Calculated properties

derived from HSE06 and from r²SCAN's bands fitted to HSE06's (with spin-orbit coupling) gives NaAlS2 (R-3m, No. 166) (temperature: 300, bands: hse06, carriers: holes, doping: 19) a calculated E_g^SOC of 3.55 eV. HSE06 (with r²SCAN's spin-orbit coupling added) predicts that Hg6(PF6)Te4F3 (I4/m) (gap: HSE06, wavelength: 589, thickness: 500) has a calculated E_g^SOC of 3.14 eV and a calculated offset of the smallest direct gap above the band gap in the presence of spin-orbit interaction of 0.00 eV. derived from HSE06 and from r²SCAN's bands fitted to HSE06's (with spin-orbit coupling) predicts that KNbN2 (Pna21) has a calculated E_g^SOC of 2.93 eV. derived from HSE06 and from r²SCAN's bands with HSE06's correction to the gap (with spin-orbit coupling) gives ordered AuBr0.5Cl0.5 (Cmm2, No. 35) (temperature: 300, carriers: holes, doping: 19) a calculated E_g^SOC of 2.45 eV. derived from HSE06 and from r²SCAN's bands fitted to HSE06's (with spin-orbit coupling) gives CuSiPS (Pca21) (temperature: 300, bands: hse06, carriers: holes, doping: 19) a calculated E_g^SOC of 1.86 eV. derived from HSE06 and from r²SCAN's bands fitted to HSE06's (with spin-orbit coupling) gives 2H-LiNbS2 (temperature: 300, bands: hse06, carriers: holes, doping: 19) a calculated E_g^SOC of 1.14 eV. In experiments on NaSbSe2 (Fm-3m), the band gap is 1.3 eV (298 K, approximate). HSE06 (with r²SCAN's spin-orbit coupling added) predicts that NaSbSe2 (C2/c) (gap: HSE06, wavelength: 589, thickness: 500) has a calculated E_g^SOC of 0.80 eV and a calculated offset of the smallest direct gap above the band gap in the presence of spin-orbit interaction of 0.02 eV. HSE06 predicts that LaAgTa4O12 (Amm2, No. 38) has a calculated E_g^SOC of 3.26 eV. derived from HSE06 and from r²SCAN's bands fitted to HSE06's (with spin-orbit coupling) gives Cs3Nb2Cl15 (P-1, No. 2) (temperature: 300, bands: hse06, carriers: holes, doping: 19) a calculated E_g^SOC of 2.94 eV. HSE06 gives Ba7TiSn6O21 (R-3) a calculated E_g^SOC of 3.40 eV, a ρ_calc of 7.08 g cm⁻³ and a decomposition energy (negative if stable) of 1 meV atom⁻¹. HSE06 (with r²SCAN's spin-orbit coupling added) predicts that Ba2HfS4 (I4/mmm, No. 139) (gap: HSE06, wavelength: 589, thickness: 500) has a calculated E_g^SOC of 1.62 eV and a calculated offset of the smallest direct gap above the band gap in the presence of spin-orbit interaction of 0.09 eV. derived from HSE06 and from r²SCAN's bands fitted to HSE06's (with spin-orbit coupling) gives CsNbCl6 (R-3, No. 148) (temperature: 300, bands: hse06, carriers: holes, doping: 19) a calculated E_g^SOC of 3.35 eV. derived from HSE06+D3 and from r²SCAN's bands fitted to HSE06's (with spin-orbit coupling) predicts that Mg2TeI2 (R-3m, No. 166) has a calculated E_g^SOC of 2.04 eV. derived from HSE06 and from r²SCAN's bands with HSE06's correction to the gap (with spin-orbit coupling) predicts that CaBe2N2 (P-3m1, No. 164) (temperature: 300, carriers: holes, doping: 19) has a calculated E_g^SOC of 3.08 eV. r²SCAN's bands with HSE06's correction to the gap (with spin-orbit coupling) predicts that BaSrS2 (R-3m) (temperature: 300, carriers: electrons, doping: 19) has a calculated E_g^SOC of 3.18 eV. derived from HSE06 and from r²SCAN's bands fitted to HSE06's (with spin-orbit coupling) predicts that KGaSbH (P3m1, No. 156) (temperature: 300, bands: hse06, carriers: electrons, doping: 19) has a calculated E_g^SOC of 1.28 eV.